formula  symmetry  case  functional  remark  result
CoZrF6  R-3  P = 3 GPa  HISS  -  magnetic moment per atom 0.38 Bohr magnetons per atom
BaSrNBr  R3m  -  DFT (PBEsol)  without LO-TO splitting  highest Γ-point phonon frequency 371 cm^-1